crystal; space group; case; method; remark; result
cubic ordered W₀.₈₇₅Mo₀.₁₂₅; Pm3̄; -; EAM (force field); -; mean atomic volume 17 Å³/atom
rhombohedral In₂Sc₂YN₅; R3̄m; -; GGA-PBE; -; hole effective mass m_h* harmonically averaged over directions 0.429 m₀
tetragonal lithium thiophosphate; I4̄2m; at 2.5 GPa; r²SCAN; doubtful; conduction-band effective mass 0.58 m₀
GeSi7C8; R3m; -; GGA-PBE; -; enthalpy of formation -0.2 eV atom⁻¹
monoclinic LuLaSi₂O₇; C2; strained +2.25% in shear between [100] and [010]; GGA-PBE; doubtful; hole effective mass m_h* harmonically averaged over directions 1.950 m₀
monoclinic ordered WGe₀.₂₅Si₁.₇₅; Pm; strained +3.6% in shear between [100] and [010]; PET-OMat-S (machine-learned potential); -; "E(ε) − E(0) 8.257 meV per atom; shear stress σ_s 5.309 GPa"
hexagonal WRuCN; P6̄m2; at 6 GPa; GGA-PBEsol; -; (V − V_0)/V_0 -1.644 %
orthorhombic Cu₅IrNbTi₃; Amm2; at 8 GPa; LAK; -; N(E) within ~0.2 eV of E_F 0.443 states/eV per atom